Formula	Space group	Theory	RPA reaction energy for release of solid Y [eV per Y atom]
Y3IrGe3	C2/m	the RPA on a reaction (on r2SCAN's orbitals)	1.62